First-principles data

## SnTi<sub>2</sub>Se<sub>6</sub> (R-3)
DFT (LDA) results
remark: doubtful: it includes the strain energy of another functional's geometry
energy of formation: -0.8 eV per atom

## PtPd<sub>2</sub>Zn (Pmmm), on the lattice of PtPd2Al
hybrid DFT (HSE06) results
density of states within about 0.4 eV of the Fermi level: 0.624 states/eV per atom